Relaxed structures from a DFT study of the aqueous equilibrium [Fe(C2H7NO)(H2O)4]²⁺ ⇌ [Fe(C2H7NO)(OH)(H2O)2]⁺ + H2O + H⁺; ligand, in any protonation state: ethanolamine

They can include metastable forms and fragments. Learned potentials proposed many of the starting structures.

A dissolved species (2 C, 1 Fe, 16 H, 1 N and 6 O atoms, charge +1, quintet), relaxed in B3LYP-D4 in a continuum of water:
26
pbc="F F F"
Fe -0.258 -0.803 0.385
N 1.474 0.441 -0.211
C 1.312 1.639 -1.063
C 0.469 2.725 -0.404
O -0.895 2.364 -0.202
H 2.112 -0.208 -0.677
H 1.955 0.709 0.653
H 2.294 2.083 -1.307
H 0.846 1.328 -2.01
H 0.926 3.013 0.561
H 0.486 3.613 -1.055
O -1.887 -2.293 0.942
O 0.267 -2.363 -1.076
O 1.084 -1.979 1.714
O -1.491 -0.043 -1.348
O -0.922 0.542 1.681
H -2.246 -2.774 0.179
H -2.657 -1.862 1.346
H 1.105 -2.825 -0.911
H 0.313 -2.064 -1.999
H 0.625 -2.552 2.348
H 1.72 -1.472 2.243
H -1.448 0.927 -1.167
H -2.429 -0.282 -1.278
H -1.8 0.376 2.053
H -0.955 1.76 0.603

A dissolved species (2 C, 1 Fe, 14 H, 1 N and 5 O atoms, charge +1, quintet), relaxed in B3LYP-D4 in a continuum of water:
23
pbc="F F F"
Fe -0.856 -0.028 0.74
N 0.773 1.073 -0.163
C 1.851 0.371 -0.899
C 1.331 -0.501 -2.037
O 0.621 -1.661 -1.608
H 1.198 1.634 0.581
H 0.338 1.759 -0.789
H 2.558 1.101 -1.329
H 2.41 -0.249 -0.182
H 0.694 0.103 -2.709
H 2.198 -0.844 -2.622
O -2.012 1.845 0.779
O -1.12 0.012 2.834
O -1.78 -0.996 -0.663
O 0.502 -1.744 1.157
H -2.049 2.354 -0.047
H -0.467 -0.428 3.402
H -2.413 -0.482 -1.183
H 0.758 -2.011 0.245
H -0.331 -1.423 -1.424
H -2.929 1.791 1.09
H 0.073 -2.52 1.55
H -1.348 0.846 3.277

A dissolved species (2 C, 1 Fe, 12 H, 1 N and 4 O atoms, charge +1, quintet), relaxed in B3LYP-D4 in a continuum of water:
20
pbc="F F F"
Fe 0.338 -0.984 -0.055
N 0.816 1.098 -0.322
C -0.301 1.961 0.126
C -0.878 1.417 1.418
O -1.248 0.049 1.168
H 1.072 1.325 -1.286
H 1.651 1.291 0.239
H -1.073 1.948 -0.658
H 0.017 3.005 0.276
H -1.762 2.001 1.718
H -0.13 1.456 2.228
O 1.606 -1.555 -1.767
O -1.268 -1.615 -1.295
O 1.108 -2.162 1.236
H -1.507 -0.387 1.995
H 1.563 -2.484 -2.043
H 2.552 -1.357 -1.681
H -1.14 -1.677 -2.255
H -2.138 -1.205 -1.164
H 0.722 -2.125 2.123

A dissolved species (2 C, 1 Fe, 12 H, 1 N and 4 O atoms, charge +1, quintet), relaxed in B3LYP-D4 in a continuum of water:
20
pbc="F F F"
Fe 0.011 0.256 0.672
N 0.943 -0.644 -1.115
C -0.118 -0.484 -2.136
C -1.47 -0.793 -1.49
O -1.629 -0.078 -0.285
H 1.147 -1.637 -0.97
H 1.816 -0.218 -1.433
H 0.049 -1.125 -3.019
H -0.101 0.566 -2.468
H -2.273 -0.544 -2.21
H -1.536 -1.888 -1.307
O 1.252 1.992 0.568
O -0.821 1.182 2.476
O 0.978 -1.085 2.022
H -1.383 0.618 3.031
H 1.617 2.254 -0.293
H 1.273 -1.951 1.698
H -1.323 2.004 2.354
H 0.967 2.814 1.001
H 0.603 -1.238 2.904

A dissolved species with 12 outer waters (2 C, 1 Fe, 40 H, 1 N and 18 O atoms, charge +1, quintet), relaxed in B3LYP-D4 in a continuum of water:
62
pbc="F F F"
Fe 0.513 -0.269 0.382
N 2.326 0.801 -0.328
C 2.272 2.127 -0.982
C 1.719 3.223 -0.08
O 0.349 3.052 0.276
H 2.763 0.141 -0.975
H 2.964 0.845 0.471
H 3.28 2.445 -1.304
H 1.653 2.041 -1.886
H 2.33 3.294 0.838
H 1.807 4.182 -0.612
O -1.303 -1.405 1.179
O 0.555 -1.74 -1.227
O 1.842 -1.633 1.549
O -0.704 0.911 -1.126
O 0.219 1.051 1.881
H -1.795 -1.808 0.428
H -1.905 -0.746 1.608
H 1.076 -2.538 -0.961
H 0.986 -1.414 -2.064
H 1.318 -2.041 2.279
H 2.607 -1.152 1.96
H -0.577 1.825 -0.791
H -1.673 0.74 -1.185
H -0.667 0.995 2.279
H 0.274 2.33 0.99
O -2.161 -2.291 -1.259
H -1.198 -2.198 -1.442
H -2.437 -3.179 -1.585
O -3.312 0.137 -1.478
H -3.606 0.308 -2.386
H -3.006 -0.807 -1.464
O 2.093 -3.728 -0.164
H 2.197 -3.037 0.535
H 2.963 -3.799 -0.586
O 2.149 1.745 3.49
H 1.875 1.577 4.403
H 1.359 1.474 2.915
O 3.846 -0.119 2.529
H 4.404 -0.486 3.231
H 3.294 0.584 2.966
O -2.61 0.594 2.455
H -3.07 1.183 1.797
H -3.25 0.426 3.162
O -0.036 -2.705 3.212
H -0.63 -2.372 2.496
H -0.089 -3.671 3.162
O -3.735 2.079 0.511
H -3.144 2.829 0.263
H -3.645 1.425 -0.214
O 1.76 -0.823 -3.451
H 1.746 -1.455 -4.185
H 1.131 -0.103 -3.712
O -0.049 1.177 -3.791
H -0.326 1.104 -2.845
H -0.83 0.918 -4.304
O -3.028 -4.751 -2.147
H -2.524 -5.495 -1.779
H -2.95 -4.858 -3.108
O -2.068 4.193 -0.189
H -1.142 3.898 -0.011
H -2.201 4.97 0.374

A dissolved species with 12 outer waters (2 C, 1 Fe, 36 H, 1 N and 16 O atoms, charge +1, quintet), relaxed in B3LYP-D4 in a continuum of water:
56
pbc="F F F"
Fe 0.312 0.351 -0.032
N 0.936 2.393 -0.031
C -0.106 3.284 0.522
C -0.735 2.626 1.736
O -1.216 1.34 1.323
H 1.215 2.709 -0.962
H 1.78 2.456 0.559
H -0.874 3.441 -0.25
H 0.302 4.268 0.804
H -1.567 3.24 2.117
H 0.009 2.501 2.541
O 1.782 -0.113 -1.576
O -1.262 -0.087 -1.343
O 0.887 -1.092 1.176
H -1.595 0.839 2.101
H 1.627 -0.979 -2.03
H 2.699 -0.132 -1.194
H -1.095 -0.183 -2.323
H -2.088 0.446 -1.207
H 1.267 -1.819 0.659
O -0.625 -0.423 -3.921
H -0.018 0.348 -3.99
H -0.028 -1.178 -3.718
O -4.659 -1.067 0.267
H -3.87 -1.644 0.138
H -4.881 -1.15 1.207
O -0.402 -4.088 -1.396
H -1.104 -3.553 -0.949
H 0.109 -4.484 -0.673
O -2.248 -0.043 3.34
H -3.213 -0.079 3.253
H -1.924 -0.939 3.063
O -2.27 -2.437 -0.199
H -1.91 -2.445 0.721
H -1.884 -1.629 -0.609
O 4.203 -0.12 -0.373
H 4.677 0.715 -0.504
H 3.936 -0.119 0.579
O 3.137 -0.127 2.162
H 2.256 -0.527 1.884
H 3.465 -0.654 2.905
O -3.382 1.305 -0.437
H -3.91 0.527 -0.138
H -2.728 1.45 0.282
O -1.145 -2.269 2.306
H -0.861 -3.043 2.816
H -0.306 -1.84 1.934
O 3.13 2.614 2.021
H 4.014 2.872 1.722
H 3.179 1.636 2.139
O 1.074 -2.378 -2.894
H 0.566 -3.032 -2.343
H 1.712 -2.895 -3.407
O 1.263 1.644 -3.642
H 0.837 2.439 -3.287
H 1.528 1.121 -2.849
